Calculated properties

AlH(CH3)2* → Al(CH3)2* + H* on Al/Rh-terminated RhAl(110) was studied in optB88-vdW//rev-vdW-DF2 (remark: the same calculation in rev-vdW-DF2 missed its lab check; a bond is so stretched that an adsorbate may be little more than its pieces; the top lies below the separated reactants or products), where its activation barrier from the adsorbed reactant equals 0.06 eV.
Within r2SCAN-D4//ωB97X-D3(BJ), gaseous AlBr3(CO) (name: tribromo(carbonyl)aluminium) (remark: not checked against measurements) is found to have a vertical ionization energy of 9.84 eV, an adiabatic ionization energy of 9.79 eV, a vertical electron affinity of 0.66 eV, an adiabatic electron affinity of 1.89 eV and an anion vertical detachment energy of 2.86 eV.